{"compound": "monoclinic InAl2GaP3As", "space_group": "Pm", "method": "PBEsol+D3(BJ)", "remark": "doubtful: it includes the strain energy of another functional's geometry", "energy of mixing from InGa3P3As and InAl3P3As in the Pm structure [meV/atom]": -2.942}